When an isolated V solute atom in ruthenium monoboride [P$\bar{6}$m2, #187] is calculated with DFT-r2SCAN, the ΔH$_{sol}$(V on Ru site) is 0.29 eV, the enthalpy of solution of V substituting for Ru at the solubility limit is 1.76 eV and the change in supercell volume on replacing one ruthenium atom with vanadium is 0.7 Å^3.